DFT results

C7H3KN2O6 in C2/c / r2SCAN+rVV10 / shear modulus μ 4.7 GPa / E-modulus 12.9 GPa / Poisson coefficient 0.38 / ρ_calc 1.92 g cm⁻³ / bulk modulus of elasticity 15.9 GPa / elastic anisotropy (universal index) 15
orthorhombic TiNiSi / r²SCAN / shear modulus μ 115 GPa / E-modulus 286 GPa / Poisson coefficient 0.24 / ρ_calc 5.75 g cm⁻³ / bulk modulus of elasticity 186 GPa / elastic anisotropy (universal index) 0.19
tetragonal Zr3Ti2Zn in P4/mmm, tetragonal / r²SCAN / shear modulus μ 25.2 GPa / E-modulus 69.5 GPa / Poisson coefficient 0.38 / ρ_calc 6.03 g cm⁻³ / bulk modulus of elasticity 95.7 GPa / elastic anisotropy (universal index) 2.0
brannerite-type MgV2O6 / r²SCAN / shear modulus μ 39.2 GPa / E-modulus 96.1 GPa / Poisson coefficient 0.23 / ρ_calc 3.65 g cm⁻³ / bulk modulus of elasticity 30.3 GPa / elastic anisotropy (universal index) 5.0